Computed values

Al<sub>2</sub>O<sub>3</sub> on InGaZn<sub>4</sub>O<sub>7</sub> (both amorphous), interstitial O (charge -2; 0.6 Å into the amorphous Al2O3 from the interface; nearest its centre are O at 0.0 Å, Al at 1.8 Å and Al at 1.9 Å) in a stack | PBEsol on HSE06 geometries (remark: atoms' shifts narrowly missed their lab check; one small model of the interface; includes a wider rearrangement of the stack) | initial-state O 1s binding-energy shift caused by the defect (one atom 2.7 Å from the defect's centre, the lower in value of 2 sorts there): -0.75 eV | initial-state O 1s binding-energy shift caused by the defect (one atom 2.7 Å from the defect's centre, the higher in value of 2 sorts there): -0.41 eV | initial-state Al 2p binding-energy shift caused by the defect (one atom 2.7 Å from the defect's centre): -0.83 eV | initial-state O 1s binding-energy shift caused by the defect (one atom 2.8 Å from the defect's centre): -1.13 eV | initial-state O 1s binding-energy shift caused by the defect (one atom 2.9 Å from the defect's centre, the lower in value of 2 sorts there): -1.09 eV | initial-state O 1s binding-energy shift caused by the defect (one atom 2.9 Å from the defect's centre, the higher in value of 2 sorts there): -0.74 eV